{"formula": "gas-phase dissociative ionization e⁻ + GeF4(NHMe2) → GeF4 + HNMe2⁺ + 2 e⁻", "xc": "B2GP-PLYP-D3(BJ)//ωB97X-D3(BJ)", "remark": "not checked against measurements", "thermochemical threshold Eth(0 K) [eV]": 9.17}
{"formula": "gaseous GeH2(iBu)⁻", "case": "singlet, anion of: dihydrido(isobutyl)germanium", "xc": "ωB97X-D3(BJ)", "Hirshfeld charge on Ge [e]": -0.31, "Hirshfeld charge on each terminal H atom bonded to the central Ge [e]": -0.16, "Hirshfeld charge on the isobutyl ligand [e]": -0.37}